compound	space group	system	theory	remark	result
ZrHfO4	Pc, No. 7	Al–Sc complex (AlHf–ScHf), polar orthorhombic phase, Hf and Zr in alternate (001) planes, charge -1, spin 1/2, about C1 symmetry, nucleus: Sc with 7 O at 2.04 to 2.58 Å, part of the defect, 2.58 Å from the atom with the most spin	PBEsol on HSE06 geometries	this charge is never the stable one	N↑ − N↓ in the atom's Voronoi cell -0.002 electrons
zincblende InP	-	S–vacancy complex (SP–VP), charge +1, spin 1/2, about C1 symmetry, nucleus: P with 4 In at 2.54 to 2.58 Å, 6.43 Å from the atom with the most spin	DD-PBE0 on HSE06 geometries	this charge is never the stable one	N↑ − N↓ in the atom's Voronoi cell 0.052 electrons
w-AlN	-	substitutional Hf on the Al site (HfAl), charge -1, spin 1, about Cs symmetry, nucleus: Al with 4 N at 1.81 to 1.90 Å, 3.24 Å from the atom with the most spin, mean of 2 alike	PBEsol on HSE06 geometries	the ground state is unsure	N↑ − N↓ in the atom's Voronoi cell 0.020 electrons
zinc-blende GaP	F-43m	O on P's site next to a vacancy of Ga, charge 0, spin 1, about C3v symmetry, nucleus: Ga with 4 P at 2.36 to 2.37 Å, 4.65 Å from the atom with the most spin, mean of 3 alike	r2SCAN on HSE06 geometries	-	N↑ − N↓ in the atom's Voronoi cell -0.001 electrons
c-Si	-	Au–Ge complex (AuSi–GeSi), charge 0, spin 3/2, about C3v symmetry, nucleus: Ge with 3 Si at 2.38 Å and 1 Au at 2.52 Å, part of the defect, 2.52 Å from the atom with the most spin	PBEsol on HSE06 geometries	the ground state is unsure	N↑ − N↓ in the atom's Voronoi cell 0.245 electrons
HfO2	Pca21	Mg on Hf's site next to Sc on Hf's site, charge 0, spin 1/2, about C1 symmetry, nucleus: Hf with 7 O at 2.07 to 2.23 Å, 2.12 Å from the atom with the most spin	HSE06	a lower, rearranged state exists; the electron may be partly the host's own	N↑ − N↓ in the atom's Voronoi cell -0.012 electrons; atomic s spin population ρs (PAW sphere) -0.001 electrons; p-projected spin magnetization within the atom's PAW sphere -0.001 electrons; d-orbital spin population in the atom's PAW sphere -0.013 electrons
ZrSiO4	I41/amd, No. 141	vacancy on the Zr sublattice (VZr), charge -1, spin 1/2, about C1 symmetry, nucleus: Si with 4 O at 1.63 Å, 3.47 Å from the atom with the most spin	HSE06	this charge is never the stable one; the state is in doubt	N↑ − N↓ in the atom's Voronoi cell 0.000 electrons
beta-Si3N4	P63/m, No. 176	O–Si complex (ON–SiN), charge -1, spin 1/2, on the N site with 3 Si at a mean 1.74 Å and the N site with 3 Si at a mean 1.74 Å, about C1 symmetry, nucleus: Si with 3 N at 1.74 to 1.78 Å and 1 Si at 2.19 Å, 4.72 Å from the atom with the most spin	DD-PBE0 on HSE06 geometries	-	N↑ − N↓ in the atom's Voronoi cell 0.125 electrons